Relaxed structures from a DFT study of one Hf atom on free-standing monolayer 1H-MoTe2 with one Te vacancy in the upper face

They can include metastable forms and reference structures, such as a clean host or a free molecule. Learned potentials proposed many of the starting structures, and made any amorphous part.

A slab (HfMo21Te41), relaxed in r2SCAN+rVV10:
63
Lattice="15.928 3.0653 0 -10.6187 12.2614 0 0 0 18" pbc="T T F"
Te 8.842 2.933 7.108
Te 1.823 3.038 7.096
Te -3.461 6.17 7.104
Te -7.116 12.236 7.148
Te 3.6 12.225 7.098
Te -1.561 3.038 7.249
Te 5.361 2.998 7.181
Te 3.63 6.095 7.154
Te 7.223 6.061 7.172
Te 0.083 6.159 7.173
Te 5.42 9.149 7.173
Te 8.954 9.107 7.171
Te -5.301 9.161 7.198
Te -1.721 9.157 7.16
Te 1.85 9.186 7.15
Te -3.528 12.188 7.163
Te 0.002 12.179 7.17
Te 7.085 12.257 7.151
Te 12.514 2.875 7.251
Te 10.878 5.96 7.363
Hf 15.467 3.333 7.675
Mo 3.582 4.042 8.945
Mo 5.424 7.081 8.945
Mo 1.864 7.161 8.946
Mo 3.626 10.194 8.944
Mo 1.818 1.097 8.963
Mo 10.498 3.745 9.043
Mo 7.166 4.011 8.964
Mo 0.214 4.148 8.987
Mo -3.331 4.34 9.042
Mo -5.229 7.086 8.969
Mo -1.732 7.137 8.976
Mo 8.974 7.077 8.99
Mo -7.104 10.212 8.953
Mo -3.49 10.166 8.964
Mo 0.044 10.158 8.961
Mo 7.195 10.182 8.959
Mo 1.816 13.051 8.991
Mo -5.29 13.198 8.965
Mo -1.771 13.218 8.981
Mo 5.273 13.193 8.959
Mo 12.927 4.784 9.157
Te 15.611 3.24 10.406
Te 5.342 3.005 10.73
Te 10.81 6.002 10.734
Te 3.634 6.098 10.73
Te 5.407 9.147 10.722
Te -5.313 9.176 10.727
Te 1.864 9.176 10.748
Te 1.868 3.065 10.815
Te 7.182 6.065 10.758
Te 0.107 6.185 10.765
Te 8.934 9.131 10.765
Te -1.719 9.171 10.772
Te -7.104 12.224 10.78
Te -3.544 12.18 10.773
Te -0.007 12.152 10.783
Te 3.602 12.166 10.812
Te 7.097 12.245 10.771
Te 12.282 2.803 10.904
Te 8.766 2.932 10.881
Te -1.61 3.274 10.897
Te -3.487 6.24 10.884

A slab (HfMo21Te41), relaxed in r2SCAN+rVV10:
63
Lattice="15.928 3.0653 0 -10.6187 12.2614 0 0 0 18" pbc="T T F"
Te -1.731 3.036 7.137
Te 1.728 3.044 7.138
Te 8.848 3.091 7.112
Te 12.454 3.088 7.141
Te -3.531 6.16 7.115
Te 3.533 6.166 7.112
Te 7.078 6.163 7.108
Te -1.772 9.227 7.115
Te 1.766 9.237 7.115
Te 8.852 9.234 7.112
Te -7.146 12.289 7.136
Te -3.548 12.287 7.115
Te 3.565 12.353 7.14
Te 7.048 12.361 7.133
Te 5.274 3.079 7.243
Te 10.65 6.143 7.244
Te 5.308 9.267 7.242
Te 0 6.122 7.251
Te -5.346 9.248 7.253
Te 0.031 12.312 7.253
Hf 0.007 0.039 7.595
Mo 7.135 4.153 8.935
Mo -5.308 7.099 8.946
Mo 5.31 7.119 8.935
Mo -1.843 7.226 8.948
Mo 1.841 7.23 8.946
Mo 8.789 7.22 8.935
Mo -0.003 10.164 8.948
Mo -3.469 10.292 8.948
Mo -1.849 13.354 8.946
Mo -0.002 3.98 8.997
Mo 10.622 3.993 8.96
Mo -3.425 4.175 8.963
Mo 3.424 4.177 8.959
Mo -7.203 10.321 8.995
Mo 3.433 10.319 8.963
Mo 7.182 10.323 8.958
Mo -5.321 13.189 8.963
Mo 1.885 13.382 8.998
Mo 1.992 1.183 9.084
Mo 13.937 4.246 9.082
Mo 5.307 13.065 9.08
Te -0.001 0.034 10.57
Te 5.288 3.09 10.657
Te 0 6.163 10.67
Te 10.634 6.151 10.656
Te -5.312 9.227 10.669
Te 5.311 9.25 10.657
Te -0.005 12.292 10.67
Te 8.82 3.095 10.774
Te -3.541 6.178 10.782
Te 3.55 6.187 10.773
Te 7.078 6.164 10.757
Te -1.772 9.227 10.781
Te 1.754 9.22 10.782
Te 8.861 9.21 10.773
Te -3.529 12.285 10.783
Te 12.318 3.075 10.888
Te -1.784 3.162 10.891
Te 1.783 3.168 10.888
Te 3.487 12.249 10.889
Te 7.127 12.25 10.886
Te -7.018 12.27 10.892

A slab (HfMo21Te41, net moment 2 μB), relaxed in r2SCAN+rVV10:
63
Lattice="15.928 3.0653 0 -10.6187 12.2614 0 0 0 18" pbc="T T F"
Te -0.002 0.001 7.087
Te 12.345 3.039 7.211
Te -1.759 3.111 7.213
Te 1.765 3.115 7.211
Te -7.048 12.23 7.213
Te 3.492 12.25 7.213
Te 7.122 12.24 7.21
Te 5.301 3.064 7.312
Te 8.841 3.072 7.315
Te -3.535 6.12 7.304
Te 3.546 6.134 7.315
Te 7.077 6.131 7.32
Te 10.622 6.127 7.312
Te 0.006 6.167 7.291
Te -5.284 9.173 7.291
Te -1.771 9.197 7.298
Te 1.775 9.208 7.305
Te 5.309 9.203 7.312
Te 8.845 9.189 7.314
Te -3.555 12.263 7.305
Te -0.036 12.251 7.292
Mo 1.716 0.997 8.932
Mo 14.203 4.056 8.932
Mo 5.311 13.34 8.931
Mo 0.005 4.089 9.041
Mo -7.083 10.213 9.04
Mo 1.764 13.289 9.041
Mo -3.507 4.059 9.082
Mo 3.508 4.064 9.086
Mo 7.075 4.088 9.115
Mo 10.653 4.074 9.085
Mo -5.303 7.137 9.1
Mo -1.772 7.157 9.097
Mo 1.778 7.168 9.101
Mo 5.309 7.155 9.115
Mo 8.848 7.151 9.114
Mo -3.538 10.217 9.097
Mo -0.005 10.217 9.097
Mo 3.546 10.263 9.083
Mo 7.073 10.256 9.085
Mo -5.354 13.269 9.083
Mo -1.789 13.285 9.1
Te -1.693 2.966 10.833
Te 1.696 2.969 10.837
Te 12.506 3.052 10.837
Hf 15.925 3.064 10.757
Te -7.207 12.243 10.834
Te 3.585 12.38 10.834
Te 7.03 12.373 10.836
Te 5.282 3.049 10.886
Te 8.872 3.067 10.894
Te -3.526 6.101 10.889
Te 0.004 6.116 10.87
Te 3.527 6.11 10.894
Te 7.078 6.132 10.913
Te 10.645 6.118 10.885
Te -5.327 9.199 10.869
Te -1.771 9.197 10.898
Te 1.787 9.225 10.89
Te 5.307 9.227 10.885
Te 8.834 9.217 10.894
Te -3.575 12.264 10.889
Te 0.009 12.275 10.87

A slab (HfMo21Te41, net moment 2 μB), relaxed in r2SCAN+rVV10:
63
Lattice="15.928 3.0653 0 -10.6187 12.2614 0 0 0 18" pbc="T T F"
Te -10.442 12.194 6.94
Te -6.914 12.19 7.085
Te 8.697 2.966 7.229
Te -3.494 6.224 7.189
Te 7.107 12.2 7.184
Te 1.786 3.03 7.26
Te 5.282 3.029 7.342
Te 12.307 3.017 7.33
Te 3.552 6.097 7.328
Te 7.085 6.083 7.342
Te 0.054 6.187 7.285
Te 8.884 9.135 7.287
Te -5.262 9.151 7.261
Te -1.696 9.188 7.295
Te 1.833 9.218 7.307
Te 5.342 9.156 7.325
Te -3.5 12.191 7.266
Te 3.597 12.276 7.256
Te -1.686 3.072 7.352
Te 10.668 6.055 7.447
Te 0.008 12.272 7.351
Mo 1.942 0.804 8.868
Mo 5.433 13.367 8.93
Mo -7.084 10.224 8.971
Mo 3.477 4.026 9.1
Mo 7.075 4.03 9.139
Mo 0.057 4.197 9.088
Mo -3.468 4.443 9.135
Mo -5.272 7.112 9.073
Mo -1.752 7.149 9.101
Mo 5.318 7.1 9.129
Mo 8.823 7.148 9.132
Mo 1.807 7.182 9.112
Mo -3.496 10.177 9.073
Mo 0.047 10.208 9.106
Mo 7.144 10.218 9.067
Mo 3.602 10.258 9.088
Mo -5.291 13.17 9.057
Mo 1.853 13.243 9.103
Mo -1.85 13.265 9.122
Mo 10.322 3.757 9.158
Mo 12.604 4.953 9.177
Hf -0.732 1.007 9.307
Te 1.663 2.781 10.79
Te -5.345 9.2 10.811
Te -7.101 12.166 10.84
Te 3.715 12.38 10.837
Te 7.083 12.354 10.809
Te 5.24 2.971 10.868
Te 3.526 6.07 10.912
Te 7.077 6.093 10.931
Te 10.65 6.083 10.862
Te 0.052 6.181 10.918
Te -1.724 9.2 10.892
Te 1.848 9.242 10.902
Te 5.357 9.205 10.874
Te 8.873 9.206 10.897
Te -3.571 12.172 10.906
Te 0.018 12.258 10.877
Te 12.356 2.966 10.979
Te -1.729 3.234 10.982
Te -3.535 6.297 11.01
Te 8.674 2.934 11.06

A slab (HfMo21Te41, net moment 2 μB), relaxed in r2SCAN+rVV10:
63
Lattice="15.928 3.0653 0 -10.6187 12.2614 0 0 0 18" pbc="T T F"
Te -6.881 12.224 7.037
Te 8.697 3.03 7.112
Te -3.466 6.294 7.116
Te 0.027 6.266 7.136
Te 9.044 9.1 7.102
Te 1.68 9.174 7.103
Te -0.13 12.235 7.145
Te 3.332 12.242 7.119
Te 7.412 12.201 7.104
Te 12.345 3.018 7.24
Te -1.762 3.28 7.164
Te 3.531 6.153 7.231
Te 7.076 6.174 7.23
Te -5.19 9.178 7.17
Te -1.749 9.232 7.187
Te -3.522 12.251 7.204
Te 1.668 2.944 7.319
Te 5.253 3.092 7.268
Te 10.704 6.084 7.33
Te 5.35 9.371 7.272
Te 5.541 14.53 8.521
Mo 5.371 11.774 8.884
Mo 2.24 0.804 9.009
Mo 10.341 3.819 9.027
Mo 3.455 4.111 9.029
Mo 7.076 4.115 9.021
Mo -0.008 4.428 9.036
Mo -3.453 4.496 9.039
Mo -5.233 7.136 9
Mo -1.732 7.231 9.021
Mo 1.757 7.231 9.013
Mo 5.304 7.216 8.998
Mo 8.868 7.189 9.017
Mo -3.484 10.205 9.009
Mo -0.011 10.212 8.999
Mo 3.247 10.203 8.966
Mo 7.486 10.17 8.966
Mo -6.82 10.321 8.976
Mo -5.27 13.239 9.012
Mo 1.542 13.191 8.98
Mo -1.823 13.308 9.014
Hf -0.425 1.723 9.105
Mo 12.656 4.983 9.055
Te 5.353 9.411 10.648
Te 10.683 6.089 10.736
Te 3.454 12.329 10.728
Te 7.282 12.301 10.723
Te 1.667 2.926 10.79
Te 12.353 2.976 10.808
Te 5.256 3.078 10.773
Te 3.54 6.182 10.799
Te 7.063 6.191 10.796
Te -5.227 9.189 10.818
Te -1.743 9.248 10.833
Te -3.52 12.245 10.818
Te 8.69 3.018 10.931
Te -3.491 6.335 10.924
Te 0.038 6.293 10.91
Te 9.004 9.146 10.889
Te 1.714 9.216 10.884
Te -0.097 12.237 10.851
Te -1.791 3.344 10.961
Te -6.876 12.195 10.963

A slab (HfMo21Te41, net moment 2 μB), relaxed in r2SCAN+rVV10:
63
Lattice="15.928 3.0653 0 -10.6187 12.2614 0 0 0 18" pbc="T T F"
Te 8.674 2.934 6.94
Te 12.356 2.966 7.02
Te -1.728 3.234 7.017
Te -3.535 6.297 6.988
Te 5.24 2.971 7.132
Te 3.526 6.07 7.088
Te 7.076 6.093 7.068
Te 10.65 6.083 7.137
Te 0.053 6.181 7.081
Te -1.724 9.2 7.108
Te 1.848 9.242 7.098
Te 5.357 9.205 7.126
Te 8.872 9.206 7.102
Te -3.571 12.172 7.094
Te 0.018 12.258 7.123
Te 1.663 2.781 7.209
Te -5.345 9.2 7.189
Te -7.101 12.167 7.16
Te 3.715 12.38 7.163
Te 7.083 12.354 7.191
Hf -0.732 1.007 8.693
Mo 10.323 3.756 8.841
Mo 12.605 4.953 8.821
Mo 3.476 4.026 8.9
Mo 7.075 4.03 8.861
Mo 0.056 4.196 8.911
Mo -3.467 4.444 8.864
Mo -5.272 7.112 8.926
Mo -1.752 7.149 8.898
Mo 5.318 7.1 8.871
Mo 8.823 7.148 8.867
Mo 1.806 7.182 8.888
Mo -3.496 10.177 8.927
Mo 0.047 10.208 8.894
Mo 7.144 10.218 8.932
Mo 3.602 10.259 8.912
Mo -5.291 13.169 8.943
Mo 1.853 13.244 8.897
Mo -1.85 13.265 8.878
Mo -7.084 10.224 9.028
Mo 1.942 0.805 9.132
Mo 5.433 13.367 9.07
Te -1.686 3.072 10.648
Te 10.669 6.055 10.552
Te 0.009 12.273 10.649
Te 1.785 3.031 10.74
Te 5.282 3.029 10.658
Te 12.309 3.018 10.669
Te 3.551 6.097 10.671
Te 7.085 6.083 10.658
Te 0.054 6.187 10.714
Te 8.884 9.135 10.712
Te -5.263 9.151 10.738
Te -1.696 9.188 10.705
Te 1.833 9.218 10.693
Te 5.342 9.157 10.674
Te -3.5 12.191 10.734
Te 3.597 12.276 10.744
Te 8.697 2.966 10.77
Te -3.495 6.224 10.81
Te 7.107 12.2 10.816
Te -6.914 12.19 10.915
Te -10.442 12.194 11.06

A slab (HfMo21Te41, net moment 2 μB), relaxed in r2SCAN+rVV10:
63
Lattice="15.928 3.0653 0 -10.6187 12.2614 0 0 0 18" pbc="T T F"
Te -1.735 3.011 7.138
Te 1.724 3.01 7.134
Te 8.846 3.06 7.113
Te 12.453 3.059 7.138
Te -3.533 6.13 7.115
Te 3.531 6.135 7.111
Te 7.077 6.132 7.108
Te -1.772 9.198 7.116
Te 1.765 9.208 7.115
Te 8.853 9.201 7.113
Te -7.148 12.257 7.138
Te -3.549 12.256 7.116
Te 3.567 12.327 7.135
Te 7.051 12.326 7.137
Te 5.273 3.047 7.242
Te 10.65 6.113 7.243
Te 5.308 9.236 7.241
Te -0.002 6.094 7.251
Te -5.344 9.216 7.25
Te 0.03 12.284 7.251
Hf 15.917 3.074 7.592
Mo 7.132 4.122 8.935
Mo -5.308 7.069 8.946
Mo 5.307 7.088 8.934
Mo -1.844 7.196 8.948
Mo 1.84 7.2 8.945
Mo 8.789 7.186 8.935
Mo -0.002 10.138 8.948
Mo -3.47 10.26 8.948
Mo -1.848 13.325 8.946
Mo -0.003 3.951 8.995
Mo 10.623 3.962 8.96
Mo -3.428 4.144 8.963
Mo 3.422 4.144 8.958
Mo -7.198 10.287 8.995
Mo 3.434 10.292 8.961
Mo 7.182 10.288 8.959
Mo -5.321 13.16 8.963
Mo 1.887 13.354 8.995
Mo 1.986 1.15 9.078
Mo 13.931 4.219 9.084
Mo 5.307 13.034 9.078
Te -0.004 0.004 10.567
Te 5.286 3.059 10.657
Te 0 6.133 10.669
Te 10.633 6.119 10.658
Te -5.311 9.196 10.671
Te 5.309 9.219 10.656
Te -0.004 12.264 10.67
Te 8.819 3.065 10.773
Te -3.541 6.149 10.783
Te 7.076 6.132 10.757
Te 3.547 6.155 10.772
Te -1.771 9.198 10.781
Te 1.755 9.192 10.781
Te 8.861 9.177 10.773
Te -3.529 12.254 10.783
Te 12.317 3.044 10.889
Te -1.784 3.135 10.892
Te 1.782 3.134 10.886
Te -7.02 12.24 10.888
Te 3.488 12.222 10.888
Te 7.129 12.217 10.884

A slab (HfMo21Te41, net moment 2 μB), relaxed in r2SCAN+rVV10:
63
Lattice="15.928 3.0653 0 -10.6187 12.2614 0 0 0 18" pbc="T T F"
Te 5.214 15.263 6.912
Te 12.149 2.949 6.973
Te 1.777 3.18 7.132
Te -6.783 12.165 7.062
Te 3.492 12.211 7.125
Te -1.76 3.042 7.227
Te 5.32 3.032 7.24
Te 8.787 3.065 7.234
Te 10.603 6.146 7.237
Te 0.031 6.26 7.167
Te -5.172 9.085 7.219
Te -0.035 12.175 7.187
Te -3.49 6.096 7.287
Te 3.572 6.157 7.298
Te 7.074 6.165 7.302
Te -1.724 9.151 7.275
Te 1.837 9.201 7.282
Te 8.854 9.248 7.336
Te 5.369 9.259 7.298
Te -3.466 12.197 7.272
Te 7.084 12.428 7.418
Mo 0.19 1.767 8.8
Mo 13.845 3.742 8.786
Mo 1.726 13.246 8.942
Mo 3.596 4.05 9.036
Mo 10.617 4.065 8.982
Mo 0.104 4.36 9.003
Mo 12.392 7.098 9.034
Mo -1.713 13.262 9.019
Mo 4.921 13.476 8.952
Mo 7.056 4.079 9.056
Mo -5.224 7.13 9.105
Mo -1.699 7.112 9.083
Mo 1.763 7.16 9.071
Mo 5.314 7.213 9.096
Mo 8.875 7.154 9.081
Mo -3.481 10.138 9.081
Mo -6.738 10.151 9.091
Mo 0.038 10.201 9.052
Mo 3.588 10.291 9.065
Mo 7.074 10.297 9.116
Hf -8.619 12.081 9.074
Mo -5.2 13.273 9.054
Te -1.648 2.827 10.646
Te 1.789 2.813 10.712
Te 6.963 12.573 10.731
Te 12.365 2.976 10.82
Te 8.865 3.062 10.809
Te 3.543 6.093 10.841
Te 10.651 6.077 10.836
Te -3.43 12.235 10.831
Te 0.026 12.248 10.82
Te 5.325 3.039 10.861
Te -3.462 6.031 10.87
Te 7.087 6.137 10.86
Te -1.696 9.164 10.872
Te 1.828 9.221 10.85
Te 8.863 9.227 10.878
Te 5.328 9.269 10.903
Te 3.464 12.37 10.871
Te 0.049 6.164 10.957
Te -5.156 9.093 10.973
Te -6.739 12.169 11.088

A slab (HfMo21Te41), relaxed in r2SCAN+rVV10:
63
Lattice="15.928 3.0653 0 -10.6187 12.2614 0 0 0 18" pbc="T T F"
Te -6.803 12.187 6.934
Te -5.118 9.077 7.047
Te 0.047 6.168 7.113
Te 1.701 9.18 7.083
Te 8.995 9.174 7.071
Te -3.463 12.242 7.138
Te 12.312 3.031 7.157
Te 5.301 3.103 7.161
Te 8.815 3.074 7.192
Te -3.437 6.02 7.19
Te 10.644 6.086 7.234
Te 3.544 6.207 7.171
Te 7.056 6.221 7.178
Te -1.729 9.155 7.156
Te -0.027 12.237 7.216
Te 7.202 12.453 7.178
Te 5.34 9.467 7.283
Te 3.412 12.394 7.264
Te 1.79 2.823 7.388
Te -1.639 2.894 7.365
Hf -8.79 11.941 8.844
Mo -6.679 10.123 8.919
Mo -3.496 10.173 8.938
Mo -5.201 13.279 8.926
Mo 10.555 4.047 9.038
Mo 7.051 4.137 8.955
Mo 3.596 4.178 8.985
Mo -5.211 7.119 8.952
Mo -1.709 7.129 8.976
Mo 12.416 7.102 9.033
Mo 1.749 7.217 8.981
Mo 8.862 7.214 8.967
Mo 5.293 7.29 8.955
Mo 0.004 10.149 8.98
Mo 3.224 10.216 8.988
Mo 7.468 10.275 8.952
Mo 5.322 11.798 9.04
Mo -1.797 13.263 8.985
Mo 0.089 4.386 9.067
Mo 1.587 13.373 9.075
Mo 13.678 3.932 9.211
Mo 0.095 1.822 9.266
Te 5.306 3.066 10.742
Te 7.042 6.215 10.732
Te 5.372 9.439 10.666
Te 8.73 3.066 10.786
Te -3.471 6.097 10.778
Te 10.576 6.122 10.784
Te 3.571 6.233 10.764
Te -5.135 9.116 10.819
Te -1.768 9.173 10.77
Te 8.985 9.188 10.838
Te -6.913 12.248 10.806
Te -3.53 12.226 10.761
Te -0.107 12.191 10.807
Te 7.338 12.387 10.753
Te 5.003 15.089 10.842
Te -1.751 3.067 10.885
Te 1.839 3.157 10.864
Te 0.027 6.265 10.903
Te 1.693 9.17 10.878
Te 3.344 12.24 10.856
Te 12.07 2.975 11.066

A slab (HfMo21Te41, net moment 2 μB), relaxed in r2SCAN+rVV10:
63
Lattice="15.928 3.0653 0 -10.6187 12.2614 0 0 0 18" pbc="T T F"
Te -10.546 12.199 6.913
Te -6.878 12.115 6.973
Te 12.073 2.982 7.073
Te -1.759 3.191 7.119
Te 7.139 12.188 7.121
Te 1.757 3.056 7.223
Te 5.243 3.052 7.216
Te 10.565 6.087 7.237
Te 0.032 6.298 7.161
Te -5.247 9.094 7.191
Te -3.547 12.224 7.226
Te -0.126 12.178 7.219
Te 8.723 3.034 7.291
Te -3.516 6.094 7.256
Te 7.008 6.143 7.285
Te 3.509 6.173 7.298
Te -1.777 9.18 7.268
Te 8.828 9.156 7.28
Te 1.793 9.279 7.328
Te 5.261 9.254 7.294
Te 3.539 12.439 7.412
Mo 2.055 0.668 8.785
Mo -0.192 1.786 8.799
Mo -7.026 10.15 8.942
Mo 5.702 13.463 8.941
Mo 3.518 4.07 9.028
Mo -0.078 4.384 8.991
Mo -5.285 7.113 9.037
Mo 12.329 7.089 9.018
Mo -3.577 10.188 9.031
Mo -5.363 13.237 8.983
Hf 13.927 2.903 9.077
Mo 6.949 4.068 9.056
Mo 10.491 4.084 9.059
Mo -1.74 7.135 9.055
Mo 8.82 7.107 9.064
Mo 1.73 7.195 9.093
Mo 5.27 7.207 9.092
Mo -0.053 10.22 9.094
Mo 3.563 10.316 9.113
Mo 7.061 10.261 9.051
Mo -1.842 13.209 9.069
Mo 1.438 13.235 9.093
Te 1.65 2.845 10.639
Te -1.78 2.834 10.712
Te 3.67 12.59 10.731
Te 5.205 2.999 10.835
Te 8.71 3.039 10.834
Te -3.524 6.051 10.822
Te -5.317 9.144 10.817
Te 8.836 9.186 10.824
Te -7.105 12.137 10.821
Te -3.638 12.226 10.833
Te 3.496 6.104 10.855
Te 7.024 6.122 10.862
Te 10.587 6.105 10.858
Te -0.008 6.194 10.945
Te -1.829 9.167 10.856
Te 1.78 9.271 10.883
Te 5.307 9.268 10.893
Te 7.161 12.329 10.856
Te -0.16 12.185 10.964
Te 12.037 2.987 11.087

A slab (HfMo21Te41), relaxed in r2SCAN+rVV10:
63
Lattice="15.928 3.0653 0 -10.6187 12.2614 0 0 0 18" pbc="T T F"
Te 12.078 2.91 6.964
Te -6.919 12.183 7.028
Te -0.006 6.273 7.07
Te 8.952 9.141 7.112
Te 1.645 9.174 7.103
Te 1.775 3.045 7.191
Te -1.742 3.078 7.172
Te 5.258 3.075 7.207
Te 8.692 3.061 7.185
Te -3.506 6.075 7.194
Te 10.57 6.074 7.23
Te 3.521 6.202 7.216
Te 7.013 6.209 7.214
Te -5.243 9.118 7.187
Te -1.827 9.163 7.18
Te -3.564 12.236 7.188
Te -0.17 12.171 7.168
Te 3.294 12.277 7.199
Te 7.265 12.313 7.203
Te 5.303 9.441 7.306
Mo 2.309 0.918 9.001
Mo 0.035 2.02 9.003
Mo 10.443 4.009 8.999
Hf 13.49 4.014 9.001
Mo 3.528 4.138 8.999
Mo 6.986 4.129 8.998
Mo 0.025 4.489 8.999
Mo -5.266 7.074 8.998
Mo -1.75 7.142 8.997
Mo 12.349 7.128 8.998
Mo 1.709 7.209 8.998
Mo 8.827 7.178 8.998
Mo 5.263 7.272 8.998
Mo -0.076 10.14 8.997
Mo -3.542 10.184 8.998
Mo 3.189 10.196 8.999
Mo 7.413 10.216 8.999
Mo -6.861 10.298 8.999
Mo 5.287 11.825 9
Mo 1.46 13.235 8.999
Mo -5.301 13.267 8.999
Mo -1.858 13.271 8.998
Te 5.303 14.695 9
Te 5.303 9.44 10.692
Te 1.776 3.047 10.81
Te -1.744 3.08 10.828
Te 5.259 3.076 10.789
Te 8.691 3.06 10.811
Te -3.505 6.075 10.801
Te 10.57 6.074 10.767
Te 3.521 6.203 10.78
Te 7.013 6.209 10.782
Te -5.242 9.118 10.81
Te -1.827 9.163 10.814
Te -3.563 12.235 10.807
Te -0.171 12.17 10.828
Te 3.293 12.276 10.8
Te 7.266 12.312 10.797
Te -0.006 6.274 10.925
Te 8.953 9.14 10.885
Te 1.644 9.174 10.893
Te 12.077 2.909 11.036
Te -6.917 12.183 10.971

A slab (HfMo21Te41, net moment 2 μB), relaxed in r2SCAN+rVV10:
63
Lattice="15.928 3.0653 0 -10.6187 12.2614 0 0 0 18" pbc="T T F"
Te 9.025 9.125 6.939
Te 1.599 9.132 6.988
Te 3.348 12.227 7.015
Te 7.158 12.297 7.02
Te 5.253 3.117 7.125
Te 8.884 3.099 7.087
Te 10.711 6.133 7.13
Te -3.471 6.163 7.094
Te 3.495 6.161 7.102
Te 7.089 6.162 7.068
Te -5.34 9.229 7.123
Te -1.821 9.248 7.107
Te 5.31 9.262 7.137
Te -3.643 12.321 7.098
Te -0.095 12.296 7.08
Te 1.662 3.037 7.19
Te -1.701 3.109 7.159
Te 12.665 3.13 7.21
Te -0.011 6.113 7.188
Te -7.295 12.369 7.162
Hf 4.778 14.205 8.691
Mo 7.488 10.141 8.841
Mo 5.312 11.52 8.821
Mo 5.218 1.071 8.911
Mo 7.095 4.135 8.87
Mo 10.678 4.079 8.899
Mo -3.475 4.174 8.942
Mo 3.483 4.158 8.932
Mo -5.278 7.108 8.877
Mo 5.301 7.147 8.866
Mo -1.78 7.225 8.927
Mo 1.761 7.219 8.926
Mo 8.877 7.192 8.86
Mo 3.17 10.117 8.863
Mo -0.031 10.25 8.898
Mo -7.111 10.325 8.897
Mo -3.58 10.278 8.893
Mo -1.837 13.315 8.887
Mo 1.622 13.29 8.91
Mo -0.027 4.096 9.028
Mo 1.609 1.102 9.07
Mo 14.238 4.361 9.132
Te -5.348 9.213 10.649
Te 5.324 9.292 10.551
Te 3.468 12.346 10.647
Te 5.303 3.128 10.674
Te 8.848 3.107 10.671
Te 12.387 3.112 10.738
Te 10.639 6.14 10.658
Te -3.523 6.215 10.733
Te -0.009 6.209 10.739
Te 3.55 6.206 10.712
Te 7.093 6.175 10.657
Te -1.824 9.279 10.704
Te 7.136 12.23 10.669
Te -7.145 12.319 10.743
Te -3.614 12.32 10.692
Te -0.1 12.294 10.715
Te 1.784 3.135 10.815
Te 8.986 9.129 10.769
Te 1.642 9.203 10.809
Te -1.815 3.259 10.915
Te -0.055 0.201 11.061

A slab (HfMo21Te41, net moment 2 μB), relaxed in r2SCAN+rVV10:
63
Lattice="15.928 3.0653 0 -10.6187 12.2614 0 0 0 18" pbc="T T F"
Te 8.721 3.027 6.941
Te -3.427 6.282 6.938
Te 9.068 9.133 6.937
Te 1.693 9.223 6.937
Te 12.352 2.955 6.986
Te 7.138 6.189 7.049
Te -1.772 9.265 7.035
Te -0.148 12.243 6.986
Te 7.261 12.312 7.013
Te 3.459 12.389 6.998
Te 1.78 3.046 7.114
Te -1.576 3.141 7.067
Te 5.266 3.111 7.109
Te 10.814 6.078 7.15
Te 0.053 6.206 7.105
Te 3.571 6.216 7.065
Te -5.269 9.209 7.094
Te 5.371 9.391 7.15
Te -7.214 12.322 7.138
Te -3.637 12.289 7.056
Mo 10.422 3.822 8.822
Mo 7.117 4.13 8.843
Mo -3.303 4.44 8.836
Mo 12.812 4.897 8.833
Mo -5.194 7.092 8.845
Mo 5.366 7.225 8.833
Mo 8.943 7.194 8.826
Mo 7.525 10.2 8.834
Mo -0.007 10.254 8.843
Mo 3.237 10.258 8.821
Mo 5.388 11.724 8.823
Mo 1.522 13.174 8.838
Mo -1.849 13.314 8.842
Hf 4.067 14.696 8.809
Mo 5.266 1.039 8.887
Mo 0.15 4.187 8.918
Mo 3.519 4.187 8.889
Mo -1.767 7.27 8.855
Mo 1.821 7.299 8.857
Mo -6.99 10.286 8.899
Mo -3.508 10.26 8.86
Mo 1.851 1.174 9.087
Te 10.807 6.072 10.502
Te 5.37 9.399 10.502
Te 5.308 3.132 10.638
Te 7.147 6.202 10.615
Te -5.244 9.18 10.641
Te 3.475 12.377 10.632
Te 8.75 3.044 10.73
Te 12.357 2.967 10.656
Te -1.645 3.142 10.673
Te 0.049 6.258 10.65
Te 3.599 6.266 10.651
Te 9.056 9.122 10.728
Te -1.758 9.27 10.671
Te 1.715 9.257 10.742
Te -3.583 12.289 10.667
Te -0.132 12.25 10.696
Te 7.225 12.276 10.705
Te 1.839 3.218 10.808
Te -3.432 6.261 10.75
Te -7.035 12.276 10.774
Te 0.146 0.131 11.063

A slab (HfMo21Te41), relaxed in r2SCAN+rVV10:
63
Lattice="15.928 3.0653 0 -10.6187 12.2614 0 0 0 18" pbc="T T F"
Te 12.205 3.013 7.036
Te -6.852 12.021 7.008
Te 1.669 3.19 7.097
Te 0.014 6.305 7.096
Te 3.542 6.273 7.15
Te 8.998 9.085 7.117
Te 1.708 9.213 7.105
Te -3.416 12.174 7.105
Te -1.731 3.018 7.241
Te 8.738 3.045 7.224
Te -3.459 6.046 7.189
Te 10.594 6.07 7.214
Te 7.017 6.155 7.213
Te -5.132 9.051 7.164
Te -1.75 9.173 7.182
Te -0.03 12.22 7.209
Te 7.359 12.22 7.175
Te 3.41 12.343 7.196
Te 5.165 2.965 7.325
Te 5.338 9.427 7.315
Hf 2.878 1.424 9
Mo 0.104 1.957 9
Mo 10.56 4.033 9
Mo 13.67 3.956 9
Mo 6.986 4.104 9
Mo 3.379 4.332 9
Mo 0.029 4.489 9
Mo -5.203 7.031 9
Mo 8.841 7.126 9
Mo 12.369 7.108 9
Mo -1.732 7.151 9
Mo 1.771 7.242 9
Mo 5.274 7.25 9
Mo -6.767 10.091 9
Mo -3.456 10.19 9
Mo 0.005 10.151 9
Mo 7.46 10.157 9
Mo 3.241 10.261 9
Mo 5.388 11.83 9
Mo -5.077 13.007 9
Mo -1.793 13.217 9
Mo 1.616 13.396 9
Te 5.378 14.71 9
Te 5.164 2.966 10.674
Te 5.338 9.427 10.685
Te -1.731 3.018 10.759
Te 8.738 3.046 10.776
Te -3.459 6.046 10.811
Te 10.594 6.07 10.786
Te 7.016 6.155 10.787
Te -5.132 9.051 10.837
Te -1.75 9.173 10.819
Te -0.03 12.22 10.791
Te 7.359 12.22 10.825
Te 3.41 12.343 10.804
Te 1.67 3.19 10.903
Te 0.014 6.305 10.904
Te 3.541 6.273 10.85
Te 8.998 9.085 10.883
Te 1.708 9.213 10.895
Te -3.416 12.174 10.895
Te 12.205 3.013 10.963
Te -6.852 12.021 10.992
